First-principles data

Compound & Symmetry & Theory & RPBE ΔE$_{ads}$(*H) [eV] & ΔE$_{ads}$(NH$_2$) at the RPBE level [eV] \\
\hline
Sc3SiSe2 & Immm & RPBE & 0.11 & -0.04 \\